First-principles data

Ga2S3 (space group Cmc21)
functional: r²SCAN, of the electrons alone
birefringence: 0.064
refractive index: 2.418
experiment: Ga2S3 (β, monoclinic, Cc): size of the birefringence 0.0239 (single crystal)

Ca₂Te₃O₈ (space group #15)
functional: HSE06, of the electrons alone, at long wavelengths
birefringence: 0.208
refractive index: 1.733

Ti₂O₃(C₂O₄) (space group #10)
functional: r²SCAN, of the electrons alone, at long wavelengths
birefringence: 0.287
refractive index: 1.962

NbO₂(ClO₂) (space group #9)
functional: r²SCAN, of the electrons alone, at long wavelengths
birefringence: 0.301
refractive index: 2.069

LiBiS₂ (space group #141)
functional: r²SCAN, of the electrons alone
birefringence: 1.406
refractive index: 3.950

NaBBr4 (space group Cmcm)
functional: r²SCAN, of the electrons alone, at long wavelengths
birefringence: 0.048
refractive index: 1.728

Rb₂B₂Se₇ (space group #15)
functional: r²SCAN, of the electrons alone, at long wavelengths
birefringence: 0.600
refractive index: 2.176

Bi₂GeTeSe₃ (space group #160)
functional: r²SCAN, of the electrons alone, at long wavelengths
birefringence: 1.102
refractive index: 4.659

KSeCN (space group Pbcm)
functional: r²SCAN, of the electrons alone, at long wavelengths
birefringence: 0.240
refractive index: 1.742

Rb2Te9 (space group C2)
functional: r²SCAN, of the electrons alone, at long wavelengths
birefringence: 2.030
refractive index: 4.122

MgIn₂S₄ (space group #227)
functional: r²SCAN, of the electrons alone, at long wavelengths
birefringence: 0.000
refractive index: 2.368

KCuS (space group #62)
functional: r²SCAN, of the electrons alone
birefringence: 0.542
refractive index: 1.940

RbNaTiTe₃ (space group #63)
functional: r²SCAN, of the electrons alone, at long wavelengths
birefringence: 0.817
refractive index: 2.587

Rb2Hf3O7 (space group P2/m)
functional: r²SCAN, of the electrons alone, at long wavelengths
birefringence: 0.251
refractive index: 1.819

HfOCl₂ (space group #71)
functional: r²SCAN, of the electrons alone, at long wavelengths
birefringence: 0.280
refractive index: 1.917

Tl₂SeI₂Br₄ (space group #87)
functional: r²SCAN, of the electrons alone
birefringence: 0.179
refractive index: 2.541